Compound	Space group	Functional	Calculated minimum direct band gap [eV]
Mg2CdZnO4	P4mm	HSE06@PBE	3.184